DFT results

* Mo (Im-3m), randomly placed F atoms on Mo sites, 6.0 per 100 lattice sites: PBEsol (remark: many defects may have changed form on relaxing) closest F···F contact 2.18 angstrom, minimum interatomic distance r$_{min}$ for F-Mo pairs 2.04 angstrom, closest Mo···Mo contact 2.46 angstrom